DFT results

M-type gadolinium tantalate in C2/c, monoclinic, selenium incorporated on the tantalum sublattice (Se(Ta)), 1 in 4 | r2SCAN | net spin moment of the cell: 27 μB | largest spin moment on one atom: 6.751 μB
InGa5P2As4 in Pm | PBEsol | volume: 22.6 Å³/atom
Sc₄AsTe₄ in C2/m, monoclinic, neutral scandium monovacancy (V(Sc)) (next to 2 As and 4 Te), 27-atom cell, from the pure elements | PET-MAD-S 1.6 (machine-learned potential) | formation energy: 2.82 eV
Sc₄In₂O(0 0 1) slab in I4/mmm, tetragonal, 7.5 Å film | v2-sregTM | density of states within about 0.2 eV of the Fermi level: 0.518 states/eV per atom
Ca₂Pb₄Te₂Se₃S in Pmmm, orthorhombic | r2SCAN | volume: 30.1 Å³/atom
CdHg₂SeTe₂ in Cm, monoclinic, neutral cadmium interstitial (Cdᵢ), 36-atom cell | HSE06 | calculated gap between filled and empty levels: 0.000 eV
ScPtAgIn in F4̄3m, cubic | r2SCAN | density of states within about 0.2 eV of the Fermi level: 0.490 states/eV per atom | mean Fermi velocity: 6.001 10⁵ m/s
LiCoPO₄ (lithium cobalt phosphate) in C2/c, monoclinic, neutral phosphorus-on-lithium antisite defect (P(Li)), 42-atom cell | r²SCAN+rVV10 | net spin moment of the cell: 18 μB | largest spin moment on one atom: 2.659 μB
Nb₅C₂ in P1̄, triclinic, neutral niobium monovacancy (V(Nb)) (site 2 of 3), 28-atom cell | HSE03 | density of states within about 0.4 eV of the Fermi level: 0.534 states/eV per atom
Fe2RhAu, (100) film, about 8 Å thick ({110} on the underlying tetragonal axes), with Ag for the outermost Au | PBEsol+DMFT | calculated band gap: 0.00 eV
AuAlClBr₃, iodine incorporated on the bromine sublattice (I(Br)) (site 2 of 3) in a sheet, 1 in 18 | LDA | calculated widest gap near the Fermi level: 3.038 eV | calculated gap between filled and empty levels: 3.038 eV
Li₂MgCdAs₂ in P4̄m2, tetragonal | PET-MAD-S 1.6 (machine-learned potential) | elastic constant C44: 39.44 GPa | Poisson's ratio (Hill average): 0.206 | longitudinal speed of sound in a polycrystal: 4.939 km/s | transverse speed of sound in a polycrystal: 3.006 km/s | elastic Debye temperature: 364.2 K
MgYAlGe₂(112̄0) slab in P3m1, trigonal, 4.2 Å film | HISS | ionization energy: 4.49 eV
Cd₃ZnSeTe₃ in Pmm2, orthorhombic, antimony incorporated on the cadmium sublattice (Sb(Cd)) (next to 1 Se and 3 Te), 1 in 12 | vdW-DF2 (remark: doubtful: the moment doesn't fit the electron count, so bands are partly filled on this k-mesh) | calculated widest gap near the Fermi level: 0.639 eV | calculated gap between filled and empty levels: 0.000 eV
TaWSSe₃ in P3m1, trigonal, gallium incorporated on the tungsten sublattice (Ga(W)) (next to 6 Se), 1 in 6 | optB88-vdW | density of states within about 0.4 eV of the Fermi level: 0.532 states/eV per atom
Nb₂W₂Mo(0 1 0) slab in Fmm2, orthorhombic, 9.0 Å film | PBEsol | surface energy: 2.99 J/m2